Simulation summary

crystal	space group	theory	closest Ti–Ir contact distance [angstrom]	closest Ti–Ru contact distance [angstrom]
orthorhombic Ir3 Ru1 Ti4	Fmmm	DFT (r2SCAN)	2.68	2.68